Calculated properties

Q: What does r2SCAN meta-GGA give for In2TiO3(100) [Pnma, no. 62] (film thickness 12.0 Å)?
A: The nearest-neighbor distance averaged over all atoms is 2.002 Å, the film thickness (nucleus to nucleus) is 12.49 Å and the shortest interatomic distance d_min is 1.791 Å.

Q: What does HSE03 give for Zr2TiVN4(11-20) [R3m, no. 160] (film thickness 7.7 Å)?
A: The electronic DOS in a window of about ±0.2 eV centered on the Fermi energy is 0.391 states/eV per atom.

Task: estimate the r2SCAN+D3(BJ)-ATM result for a N-for-O substitution (N_O) (5-fold site) in Ba3SrTa2O9 [P6_3/m, no. 176] (1 in every 18 substituted).
Answer: calculated widest gap in the density of states around EF 2.158 eV and calculated gap between the highest occupied and lowest unoccupied levels 1.186 eV

Task: estimate the MACE-MPA-0 (machine-learned potential) result for Y5Ga3Ge [Cm, no. 8].
Answer: compression modulus 61 GPa

Task: estimate the r2SCAN meta-GGA result for Sb substituting for Ti (15-fold site) in Ti5Si3 [P63/mcm] (1 in 20).
Answer: electronic DOS in a window of about ±0.4 eV centered on the Fermi energy 0.709 states/eV per atom

Task: estimate the GAM result for a P-for-Se substitution (P_Se) in ZrGaSe [P4/nmm, no. 129] (1 in every 8 substituted).
Answer: electronic DOS in a window of about ±0.4 eV centered on the Fermi energy 0.461 states/eV per atom

Task: estimate the HISS+SOC result for the (100) surface of CsRbH2Cl4 [I422] (3.6 Å film).
Answer: E_vac − E_VBM 8.3 eV

Q: What does PBEsol+DMFT give for TiCo15Al16 [Fm-3m, no. 225]?
A: The largest lasting magnetic moment of any d shell in the paramagnetic regime is 0.340 μB and the instantaneous d-shell moment (maximum over sites) is 1.644 μB.